Calculated properties

At the GGA-PBEsol level, θ-TaN [P-6m2] (+0.5% biaxial strain in the (0001) plane) (remark: without LO-TO splitting) shows a maximum zone-center phonon frequency (no LO-TO splitting) of 547 cm⁻¹. At the PET-OMat-S (machine-learned potential) level, Ge₃Si₇ [R3m] ((0001) in-plane biaxial strain of +1.5%) shows an E_strain of 5.515 meV per atom and a mean in-plane stress σ∥ (positive = tensile) of 2.693 GPa.